{"formula": "ScPt/AlGaN2(0001) Schottky junction", "xc": "DFT-r2SCAN", "specific interfacial energy [J/m²]": 0.51}
{"formula": "NiAs/β-Ga2O3(100) Schottky junction", "xc": "DFT-r2SCAN", "specific interfacial energy [J/m²]": 1.46}
{"formula": "AuGa/CdSe(0001) Schottky junction", "xc": "DFT-r2SCAN", "specific interfacial energy [J/m²]": 0.38}
{"formula": "RuAl on 3C-SiC(001)", "xc": "DFT-r2SCAN", "specific interfacial energy [J/m²]": 1.94}